Simulation summary

Mo₂VN₃ (P6̄m2), ε_biax = +0.8% in the (112̄0) plane; PBEsol; volume per atom: 9.5 Å³ per atom
Al₂Cs₂SO₃ (R3̄m); PBE; CBM effective mass: 0.34 m0
Al₂CoRh (P4/mmm), uniaxial strain ε = -0.75% along [100]; PBE; wavenumber of the lowest-lying optical phonon at the Brillouin zone centre (negative if imaginary): 164.5 1/cm
AlGa₅P₅As (Cm), ε_biax = +0.5% in the (001) plane; vdW-DF2 (remark: doubtful); CBM effective mass: 0.27 m0